the appearance of H⁺ from gaseous C2H2 under electron impact (co-products: C2H + 2 e⁻) (parent molecule: acetylene) was studied in B2GP-PLYP-D3(BJ)//ωB97X-D3(BJ) (remark: this method's mean absolute error is over its lab check's limit), where its thermochemical threshold energy at 0 K equals 19.32 eV.
(cyclopentadienyl)tris(dimethylamido)hafnium adsorbed on a full inhibitor layer of butanoic acid (bound by nPrCOOH → C4H7O* + O* + ½ H2; 4.0 per nm²), less one molecule per cell, on clean W(110) (1.48 nm² periodic slab model) was studied in r2SCAN+rVV10 (remark: not checked against measurements), where its molecular adsorption energy (negative if bound) equals -1.78 eV.
the reaction SiCl2OH* → SiClOH* + Cl* on Si-terminated hexagonal MoSi2(10-11) was studied in harmonic transition-state theory on RPBE//rev-vdW-DF2, where its log10 of the forward rate constant in s⁻¹ (200 °C) equals 8.2, its log10 of the forward rate constant in s⁻¹ (300 °C) equals 9.0, its log10 of the forward rate constant in s⁻¹ (400 °C) equals 9.6 and its log10 of the backward rate constant in s⁻¹ (300 °C, per site at unit coverages) equals 7.5.
Within r2SCAN meta-GGA, the 21 non-hydroxyl O atoms (those within 4 Å of the defect) at an O vacancy holding two H (charge +2; as one H on metal and a hydroxyl; the missing O was bonded to 3 Ga; nearest metals Ga at 1.8 Å, Ga at 1.8 Å, Ga at 2.6 Å, Ga at 3.1 Å and Ga at 3.5 Å) in amorphous Ga2O3 (remark: not checked against measurements; a learned potential made the glass; without the cell's charged background, about 0.2 eV higher per unit of positive charge) is found to have a mean initial-state O 1s binding-energy shift (relative to the same atoms without the defect) of 0.28 eV.
Within r2SCAN+rVV10, the antipolar Pbca phase of Hf0.5Zr0.5O2 with 6.25% of the cations replaced by Al, another 3.12% by Ge and 1.56% of the O atoms removed for charge compensation (stress-free, Zr15Hf14Al2GeO63 SQS supercell, one configuration) (remark: not checked against measurements) is found to have an energy relative to the polar Pca21 phase of 12.2 meV per formula unit.
gaseous BMe(OH)2⁺ (doublet, cation of: dihydroxy(methyl)borane) was studied in ωB97X-D3(BJ), where its lowest Hirshfeld spin population on one hydroxo ligand equals 0.05 and its highest Hirshfeld spin population on one hydroxo ligand equals 0.15.
A Zn atom (bonded to 5 O at 2.00 to 2.14 Å) in amorphous oxide with a metal composition of In:Ga:Zn = 5:1:6 (sample 4, generated by quenching, no defect introduced) was studied in HSE06 on r2SCAN geometries (remark: such values missed their lab check; a learned potential made the glass), where its quadrupole coupling C_Q of ⁶⁷Zn equals -12.6 MHz.
Within r2SCAN meta-GGA, oxygen vacancy with 2 incorporated hydrogen atoms near the interface of amorphous HfO2 on amorphous In3GaZn2O8 (2.9 Å into the a-In3GaZn2O8 from interface 1) (remark: one site in one model; includes a wider rearrangement of the stack; a lower structure may be missing; not checked against measurements) is found to have a binding energy (positive if bound) relative to 2 free H atoms (charge +2 before and after) of 5.09 eV and a binding energy (positive if bound) relative to 2 free H atoms (Fermi level at the CBM of amorphous In3GaZn2O8) of 5.09 eV.
Within rev-vdW-DF2, Mo(110) slab with a C6H6 adsorbate layer (periodic surface cell of 1.12 square nanometres) (remark: not checked against measurements; a forced packing, past saturation) is found to have a mean adsorption energy per adsorbate (negative if bound) (3.6 per nm²) of -1.44 eV.
Within r2SCAN meta-GGA, an O atom (bonded to 1 In and 2 Ga; 3.06 Å from the defect) at an O vacancy holding one H (charge +1; as H on metal; the missing O was bonded to 1 In and 2 Ga; nearest metals Ga at 1.8 Å, Ga at 2.2 Å, In at 2.3 Å, In at 3.2 Å and Ga at 3.2 Å) in non-crystalline In-Ga oxide of metal composition In:Ga = 3:1 (remark: not checked against measurements; a learned potential made the glass; without the cell's charged background, about 0.2 eV higher per unit of positive charge; with the core hole its sign may differ) is found to have an initial-state O 1s binding-energy shift (relative to its element's mean in the defect-free film) of 0.08 eV and an initial-state O 1s binding-energy shift (relative to the same atom without the defect) of 0.21 eV.
Within HSE06 ΔSCF on r2SCAN+rVV10 geometries, a surface O atom (bonded to 2 Al, and to Al of the adsorbate; accepting an H bond from O; level with the adsorbate-free surface's top heavy atom) beside the adsorbed product of the step O-H* + AlMe2(OiPr) → O-AlMe(OiPr)* + CH4 on hydroxylated α-Al2O3(0001) (15.3 bridging OH/nm²) (coverage = 0.73/nm2) (remark: its lab check passed, but had no case like this; the product may have lower forms) is found to have a core-level O 1s binding energy (from the vacuum level of the adsorbate-free surface, calibrated to one measured line) of 533.80 eV and a core-level O 1s binding-energy shift (relative to the substrate's own line) of -0.35 eV.
A Ga atom (bonded to 5 O; 3.31 Å from the defect) at an O vacancy holding one H (charge -1; as H on metal; the missing O was bonded to 2 In and 2 Zn; nearest metals In at 2.1 Å, Zn at 2.2 Å, Zn at 2.3 Å, In at 2.4 Å and In at 2.8 Å) in amorphous oxide with a metal composition of In:Ga:Zn = 4:2:3 was studied in r2SCAN meta-GGA (remark: such values missed their lab check; a learned potential made the glass; it may ionize in a larger cell; metals trap two of the electrons, and in HSE06 such forms are almost never as stable as charge +1), where its quadrupole coupling C_Q of ⁷¹Ga equals 15.7 MHz and its field-gradient asymmetry η equals 0.75.
Within LAK + Landauer transport, Cl segregated at the fcc Rh Σ5 (210)[001] symmetric tilt GB (substitutional (Rh replaced), solute loading 6.19 atoms per nm²) (remark: the same calculation in r2SCAN missed its lab check on pure metals' clean boundaries; the solute changed the boundary's structure; the solute may have parted the grains) is found to have a specific resistance added to the clean boundary's of 1.89 fΩ m², a specific resistance of 2.19 fΩ m², a mean electron reflection probability of 83.9 % and a Landauer conductance per area of 0.3823 ×10¹⁵ S/m².
breakdown of SiCl3CH3 already adsorbed on iridium (111) into CH3* and SiCl3* was studied in r2SCAN+rVV10//rev-vdW-DF2 (remark: not checked against measurements), where its reaction energy (each species adsorbed separately) equals -1.24 eV.
MeCHO adsorbed on amorphous Si3N4 with 4.3 NH2 and 4.3 NH per nm² (molecular adsorption, coverage 0.86 nm⁻²) was studied in r2SCAN+rVV10 (remark: one small patch, and a learned potential made the glass; the surface is metastable, as it has a lower form; at best metastable, as a reacted form is lower in r2SCAN+rVV10), where its deformation energy of the surface equals 1.55 eV, its deformation energy of the adsorbate equals 1.90 eV, its interaction energy of the deformed adsorbate and surface equals -4.22 eV and its nonlocal dispersion term of the adsorption energy equals -0.29 eV.
the HF-induced Si-Si cleavage of the SiGe model cluster SiH2(OH)-Si(SiH3)2GeH3 in water (associative attack at 1 molar etchant, with 3 more water molecules included explicitly) was studied in B3LYP-D4/C-PCM (remark: this method missed its lab check), where its Gibbs energy rise at 25 °C (between the two points that set ωB97M-V's barrier) equals 67.4 kJ/mol.
A carbon dopant on a lanthanum site (CLa) in hexagonal La2O3 [P-3m1, #164] was studied in DD-RSH-CAM (remark: r2SCAN misplaces the host's 4f levels; the host's gap may be too wide; this method missed its lab check), where its transition level above valence band (+1/-1) equals 4.77 eV and its transition level below conduction band (+1/-1) equals 1.51 eV.
Within r2SCAN-D4/SMD//B3LYP-D4, the cleavage of the Si–O bond by HF in water for the Si(OSiH3)2(OH)-OSiH3 cluster model of SiO2 (associative attack at 1 molar etchant, with 3 more water molecules included explicitly) (remark: this method missed its lab check; in ωB97M-V/SMD it lies below a neighboring minimum, so is no barrier from that side) is found to have a Gibbs energy of the second transition state relative to the separated reactants (H transfer, 25 °C) of 38.2 kJ/mol and a Gibbs energy of the third transition state relative to the separated reactants (Si-O breaks, 25 °C) of 44.4 kJ/mol.
A freestanding 0.59-nm-diameter nanowire oriented along the [110] direction of RhSi [P213, #198] (Rh7Si7 per period, 14 atoms in total) was studied in RPBE on rescaled r2SCAN geometries, where its density of states at the Fermi level equals 0.654 states/(eV atom).
the aqueous HF + H3O⁺ etch step on an oxidized Ge nitride surface (cluster Ge(OH)3-NHGe(OH)3, Ge-N bond broken) (associative reaction path, 1 M etchant as a preformed complex, 3 added explicit waters) was studied in ωB97M-V/SMD//B3LYP-D4 (remark: this method missed its lab check), where its Gibbs energy barrier at 25 °C (largest rise from the reactants or any minimum reached first) equals 33.2 kJ/mol and its log10 of the Eyring rate per bond in s⁻¹ (25 °C, 1 mol/L of preassociated etchant) equals 7.0.
Within DD-PBE0 on HSE06 geometries, the gallium-vacancy pair (GaZn–VZn) in ZnO (charge +1, spin 1, about Cs symmetry, nucleus: O with 4 Zn at 1.96 to 1.98 Å, 3.02 Å from the atom with the most spin, mean of 2 alike) is found to have an isotropic ¹⁷O hyperfine coupling a of -1.72 MHz, an axial ¹⁷O hyperfine coupling b (A∥ = a + 2b) of -2.84 MHz, a quadrupole coupling eQVzz/h of ¹⁷O of -0.58 MHz and a net spin on the atom (in its Voronoi cell) of 0.030 electrons.
An O atom (bonded to 2 In and 2 Zn; 4.00 Å from the defect) at an O vacancy (charge +2; the missing O was bonded to 1 Ga and 3 Zn; nearest metals Zn at 2.2 Å, Ga at 2.5 Å, Zn at 2.6 Å, Zn at 2.7 Å and Zn at 3.4 Å) in amorphous oxide with a metal composition of In:Ga:Zn = 1:3:6 was studied in LAK on r2SCAN geometries (remark: such values missed their lab check; a learned potential made the glass), where its quadrupole coupling C_Q of ¹⁷O equals -2.03 MHz.
The band of the O-H stretch of hydrogen-bonded OH bonded to two Hf (the 3rd highest in wavenumber of 3 such; one mode per cell) at the reacting site after the step (O)2HfCl2* + H2O → (O)2HfCl(OH)* + HCl (earlier: HfCl4 binds at O-H and loses Cl as HCl, then the grafted group loses Cl as HCl to another O-H) on hydroxylated m-HfO2(-111) (2.3 terminal OH and 2.3 μ-OH per nm²) (slab model with a cell area of 1.3 nm²) was studied in DFT (PBEsol) (remark: not checked against measurements; the product may have lower forms), where its infrared intensity (per cell, field normal to the surface) equals 41 km/mol.
polar o-Hf0.5Zr0.5O2 with 3.12% of the cations replaced by Zn and 1.56% of the O sites left vacant as compensation (zero stress, single Zr16Hf15ZnO63 SQS, single domain, axis 1 ∥ long axis, axis 3 ∥ P (fluorite reference)) was studied in HSE06 hybrid DFT (remark: not checked against measurements), where its piezoelectric constant e33 equals -1.19 C/m², its piezoelectric constant e31 equals -1.83 C/m², its piezoelectric constant e32 equals -1.57 C/m², its piezoelectric constant e15 equals -0.28 C/m² and its piezoelectric constant e24 equals 0.56 C/m².